Simulation summary

## rock-salt TiN(001) / bcc W(110) junction, bottom-to-top order, 12:15 surface-cell match, maximum strain 1.7%, 8° twist between close-packed rows of successive crystals
r2SCAN results
remark: an idealized interface
interlayer spacing (between the lower TiN and the upper W): 2.09 Å
shortest N-W distance (between the lower TiN and the upper W): 2.11 Å
shortest Ti-W distance (between the lower TiN and the upper W): 2.66 Å

## fcc Rh(111) / 7 atomic planes of N-terminated WC-type TaN(0001) / fcc Rh(111) junction, written from the bottom layer up, lattice-matched with 16:13:16 surface cells, strains up to 1%, close-packed rows misoriented by 14° at the lower interface and 14° at the upper, upper lead a twin of the lower
r2SCAN results
remark: an idealized interface
interlayer spacing (between the lower Rh and the TaN): 1.81 Å
shortest Rh-N distance (between the lower Rh and the TaN): 1.97 Å
shortest Rh-Ta distance (between the lower Rh and the TaN): 2.97 Å

## bcc Mo(110)/Ta-terminated NaCl-type TaN(111) (7 atomic layers)/bcc Mo(110) stack, stack listed bottom to top, 6:5:6 surface unit cells, maximum strain 0.9%, twist between close-packed rows of successive crystals 19° then 19°
r2SCAN results
remark: an idealized interface
interlayer spacing (between the TaN and the upper Mo): 2.39 Å
shortest N-Mo distance (between the TaN and the upper Mo): 3.77 Å
shortest Ta-Mo distance (between the TaN and the upper Mo): 2.63 Å

## hcp Ru(0001)/NaCl-type ZrN(001)/hcp Ru(0001) double interface enclosing 4 atomic planes of ZrN, stack listed bottom to top, 5:3:5 surface unit cells, maximum strain 1.4%, twist between close-packed rows of successive crystals 14° then 14°
r2SCAN results
remark: an idealized interface
interlayer spacing (between the lower Ru and the ZrN): 2.47 Å
shortest Ru-N distance (between the lower Ru and the ZrN): 2.32 Å
shortest Ru-Zr distance (between the lower Ru and the ZrN): 2.56 Å

## fcc Cu(111) / Zr-terminated CrB-type ZrSi(010) junction, layers bottom-up, 15:6 surface cells, max. strain 1.5%, close-packed directions parallel
r2SCAN results
remark: an idealized interface
interlayer spacing (between the lower Cu and the upper ZrSi): 2.26 Å
shortest Cu-Si distance (between the lower Cu and the upper ZrSi): 2.42 Å
shortest Cu-Zr distance (between the lower Cu and the upper ZrSi): 2.59 Å

## L12 Al3Sc(111) / C54 TiSi2(001) junction, listed from the bottom up, matched at 3:4 surface cells, strained by up to 2.7%, close-packed rows parallel, with a the shortest axis and c the longest
r2SCAN results
remark: an idealized interface
interlayer spacing (between the lower Al3Sc and the upper TiSi2): 2.25 Å
shortest Al-Si distance (between the lower Al3Sc and the upper TiSi2): 2.62 Å
shortest Al-Ti distance (between the lower Al3Sc and the upper TiSi2): 2.74 Å
shortest Sc-Si distance (between the lower Al3Sc and the upper TiSi2): 2.77 Å
shortest Sc-Ti distance (between the lower Al3Sc and the upper TiSi2): 2.96 Å

## fcc Rh(111) / 1 atomic plane of hcp Ru(0001) / fcc Rh(111) junction, listed from the bottom up, strained by up to 0.4%, close-packed rows parallel, the two leads twinned
r2SCAN results
remark: an idealized interface
interlayer spacing (between the Ru and the upper Rh): 2.14 Å
shortest Ru-Rh distance (between the Ru and the upper Rh): 2.65 Å

## hcp Ru(0001) / 4 atomic planes of CsCl-type RuAl(110) / hcp Ru(0001) junction, ordered bottom → top, 15:8:15 lateral supercell, strained ≤2.6%, close-packed directions in parallel
r2SCAN results
remark: an idealized interface
interlayer spacing (between the RuAl and the upper Ru): 2.23 Å
shortest Al-Ru distance (between the RuAl and the upper Ru): 2.61 Å
shortest Ru-Ru distance (between the RuAl and the upper Ru): 2.55 Å

## (110) interface with fcc Cu below and fcc Rh above, bottom-to-top order, 9:8 surface-cell match, maximum strain 0.1%, 19° twist between close-packed rows of successive crystals
r2SCAN results
remark: an idealized interface
interlayer spacing (between the lower Cu and the upper Rh): 1.35 Å
shortest Cu-Rh distance (between the lower Cu and the upper Rh): 2.35 Å

## the bcc Mo(110) / MnP-type PdSi(010) junction, listed from the bottom up, matched at 15:3 surface cells, strained by up to 2.6%, each crystal's close-packed rows turned from the last one's by 2°
r2SCAN results
remark: an idealized interface
interlayer spacing (between the lower Mo and the upper PdSi): 2.29 Å
shortest Mo-Si distance (between the lower Mo and the upper PdSi): 2.48 Å
shortest Mo-Pd distance (between the lower Mo and the upper PdSi): 2.78 Å

## TiN(111)/Ir(111) contact (N-terminated rock-salt TiN, fcc Ir), bottom-to-top order, 13:16 surface-cell match, maximum strain 0.4%, 14° twist between close-packed rows of successive crystals
r2SCAN results
remark: an idealized interface
interlayer spacing (between the lower TiN and the upper Ir): 1.87 Å
shortest N-Ir distance (between the lower TiN and the upper Ir): 1.99 Å
shortest Ti-Ir distance (between the lower TiN and the upper Ir): 2.94 Å

## the Ta-terminated rock-salt TaN(111) / CsCl-type NiAl(110) junction, listed from the bottom up, matched at 11:8 surface cells, strained by up to 1.8%, each crystal's close-packed rows turned from the last one's by 8°
r2SCAN results
remark: an idealized interface
interlayer spacing (between the lower TaN and the upper NiAl): 2.28 Å
shortest N-Al distance (between the lower TaN and the upper NiAl): 3.58 Å
shortest N-Ni distance (between the lower TaN and the upper NiAl): 3.40 Å
shortest Ta-Al distance (between the lower TaN and the upper NiAl): 2.63 Å
shortest Ta-Ni distance (between the lower TaN and the upper NiAl): 2.47 Å

## Mo(110)/2 ML Ti(0001)/Mo(110) (bcc/hcp/bcc) stack, ordered bottom → top, 15:14:15 lateral supercell, strained ≤0.9%, close-packed directions in parallel
r2SCAN results
remark: an idealized interface; a layer is distorted or partly rebuilt
interlayer spacing (between the Ti and the upper Mo): 2.24 Å
shortest Ti-Mo distance (between the Ti and the upper Mo): 2.63 Å

## FCC Rh (111)/BCC W (110) (4 atomic layers)/FCC Rh (111) stack, written from the bottom layer up, lattice-matched with 6:5:6 surface cells, strains up to 2.6%, close-packed rows misoriented by 19° at the lower interface and 19° at the upper, upper lead a twin of the lower
r2SCAN results
remark: an idealized interface
interlayer spacing (between the lower Rh and the W): 2.24 Å
shortest Rh-W distance (between the lower Rh and the W): 2.44 Å

## Al-terminated θ-CuAl2(110) / 4 atomic planes of bcc Mo(110) / Al-terminated θ-CuAl2(110) junction, stack listed bottom to top, 5:15:5 surface unit cells, maximum strain 3.6%, twist between close-packed rows of successive crystals 2° then 2°
r2SCAN results
remark: an idealized interface
interlayer spacing (between the lower CuAl2 and the Mo): 2.09 Å
shortest Al-Mo distance (between the lower CuAl2 and the Mo): 2.58 Å
shortest Cu-Mo distance (between the lower CuAl2 and the Mo): 2.61 Å

## L12 Al3Sc(111) / 4 atomic planes of hcp Ti(0001) / L12 Al3Sc(111) junction, bottom to top, 1:4:1 surface-cell matching, strain up to 1%, close-packed rows parallel, leads aligned
r2SCAN results
remark: an idealized interface
interlayer spacing (between the lower Al3Sc and the Ti): 2.37 Å
shortest Al-Ti distance (between the lower Al3Sc and the Ti): 2.78 Å
shortest Sc-Ti distance (between the lower Al3Sc and the Ti): 3.02 Å

## junction with 4 atomic layers of bcc Mo(110) sandwiched between two bcc W(110) electrodes, listed bottom to top, strain ≤ 0.4%, close-packed rows parallel
r2SCAN results
remark: an idealized interface
interlayer spacing (between the lower W and the Mo): 2.23 Å
shortest W-Mo distance (between the lower W and the Mo): 2.74 Å

## bcc Mo(110) / AlNi-terminated Cmmm Ni5Al3(001) junction, layers bottom-up, 14:4 surface cells, max. strain 2.4%, close-packed directions parallel
r2SCAN results
remark: an idealized interface
interlayer spacing (between the lower Mo and the upper Ni5Al3): 2.22 Å
shortest Mo-Al distance (between the lower Mo and the upper Ni5Al3): 2.61 Å
shortest Mo-Ni distance (between the lower Mo and the upper Ni5Al3): 2.51 Å

## fcc Ir(111) / D022 Al3Nb(112) junction, bottom-to-top order, 13:3 surface-cell match, maximum strain 2.2%, 21° twist between close-packed rows of successive crystals
r2SCAN results
remark: an idealized interface
interlayer spacing (between the lower Ir and the upper Al3Nb): 2.24 Å
shortest Ir-Al distance (between the lower Ir and the upper Al3Nb): 2.42 Å
shortest Ir-Nb distance (between the lower Ir and the upper Al3Nb): 2.54 Å

## the fcc Cu(111) / 7 atomic planes of hcp Ru(0001) / fcc Cu(111) junction, listed from the bottom up, matched at 13:12:13 surface cells, strained by up to 1.8%, each crystal's close-packed rows turned from the last one's by 16° then 16°, the two leads aligned
r2SCAN results
remark: an idealized interface
interlayer spacing (between the lower Cu and the Ru): 2.29 Å
shortest Cu-Ru distance (between the lower Cu and the Ru): 2.46 Å

## hcp Ru(0001) / C40 NbSi2(0001) junction, layers bottom-up, 3:1 surface cells, max. strain 1.2%, close-packed directions parallel
r2SCAN results
remark: an idealized interface; a lower structure may exist
interlayer spacing (between the lower Ru and the upper NbSi2): 2.12 Å
shortest Ru-Si distance (between the lower Ru and the upper NbSi2): 2.36 Å
shortest Ru-Nb distance (between the lower Ru and the upper NbSi2): 2.68 Å

## the W-terminated WC-type WC(0001) / bcc Mo(110) junction, listed from the bottom up, matched at 14:15 surface cells, strained by up to 1.1%, close-packed rows parallel
r2SCAN results
remark: an idealized interface
interlayer spacing (between the lower WC and the upper Mo): 2.33 Å
shortest C-Mo distance (between the lower WC and the upper Mo): 3.74 Å
shortest W-Mo distance (between the lower WC and the upper Mo): 2.67 Å

## the bcc Mo(110) / 6 atomic planes of O-terminated monoclinic MoO2(010) / bcc Mo(110) junction, listed from the bottom up, matched at 12:3:12 surface cells, strained by up to 2.8%, each crystal's close-packed rows turned from the last one's by 12° then 12°
r2SCAN results
remark: an idealized interface; a layer is distorted or partly rebuilt; a lower structure may exist
interlayer spacing (between the MoO2 and the upper Mo): 1.30 Å
shortest O-Mo distance (between the MoO2 and the upper Mo): 2.02 Å
shortest Mo-Mo distance (between the MoO2 and the upper Mo): 2.59 Å

## fcc Cu(111) / 7 atomic planes of N-terminated rock-salt TiN(111) / hcp Ru(0001) junction, stack listed bottom to top, 13:9:12 surface unit cells, maximum strain 2.5%, twist between close-packed rows of successive crystals 14° then 30°
r2SCAN results
remark: an idealized interface
interlayer spacing (between the TiN and the upper Ru): 1.67 Å
shortest N-Ru distance (between the TiN and the upper Ru): 1.96 Å
shortest Ti-Ru distance (between the TiN and the upper Ru): 2.84 Å